First-principles data

With HISS, we obtain for phosphorus substituting for a threefold-coordinated silicon atom bonded to three nitrogen atoms close to the interface of SiO₂ on Si₃N₄ (at a depth of 6.8 Å in amorphous Si₃N₄ from interface 1) (remark: one site in one model; a metastable level in HSE06; the same calculation in HSE06 missed its lab check) a (+2/+1) charge transition level above the a-Si₃N₄ VBM of 2.53 eV, a (+1/0) charge transition level above the a-Si₃N₄ VBM of 1.69 eV, a (0/-1) charge transition level above the a-Si₃N₄ VBM of 4.23 eV and a (-1/-2) charge transition level above the a-Si₃N₄ VBM of 3.63 eV.